DFT results

[DFT-LDA] Sr2MgZn (P4/mmm), Li substituting for Zn, 25% Li: electronic density of states near the Fermi level (within about 0.4 eV) = 0.846 states/eV per atom
[r2SCAN-L] Al5NiCoRu3 (P4mm): electronic density of states near the Fermi level (within about 0.4 eV) = 0.571 states/eV per atom